Simulation summary

| Compound | Symmetry | Theory | Birefringence (λ = 589 nm) | Optical constant n at 589 nm | Calculated absorption onset offset E_onset − E_g [eV] |
|---|---|---|---|---|---|
| Na₃Hg₆Sn₄F₂₃ | #5 | an independent-particle absorption spectrum (r²SCAN, shifted to HSE06's gap) | 0.659 | 1.88 | 0.17 |
| SnMoO₄ | #198 | an independent-particle absorption spectrum (r²SCAN, shifted to HSE06's gap) | 0.000 | 2.25 | 0.01 |
| HgInGaSe₂ | #156 | an independent-particle absorption spectrum (r²SCAN+rVV10, shifted to HSE06's gap) | 0.231 | 3.14 | 0.15 |
| Ba2OTe | P4/nmm | an independent-particle absorption spectrum (r²SCAN, shifted to HSE06's gap) | 0.089 | 2.32 | 0.22 |
| Cs₃TaSe₄ | #62 | an independent-particle absorption spectrum (r²SCAN+rVV10, shifted to HSE06's gap) | 0.018 | 2.21 | 0.11 |
| CdTc₂O₇S | #156 | an independent-particle absorption spectrum (r²SCAN, shifted to HSE06's gap) | 0.405 | 2.21 | 0.06 |
| B₄P₄N₄Se₃ | #12 | an independent-particle absorption spectrum (r²SCAN, shifted to HSE06's gap) | 0.099 | 2.19 | 0.27 |
| Hg₆(PF₆)Te₄F₃ | #146 | an independent-particle absorption spectrum (r²SCAN, shifted to HSE06's gap) | 0.015 | 2.12 | 0.23 |
| CsF₃ | #166 | an independent-particle absorption spectrum (r²SCAN, shifted to HSE06's gap) | 1.175 | 1.90 | 0.17 |
| RbZnP | #194 | an independent-particle absorption spectrum (r²SCAN+rVV10, shifted to HSE06's gap) | 0.970 | 2.99 | 0.07 |
| SnSbSF₃ | #6 | an independent-particle absorption spectrum (r²SCAN, shifted to HSE06's gap) | 0.402 | 2.18 | 0.18 |
| Sn2SeS | Pmn21 | an independent-particle absorption spectrum (r²SCAN+rVV10, shifted to HSE06's gap) | 1.110 | 5.02 | 0.45 |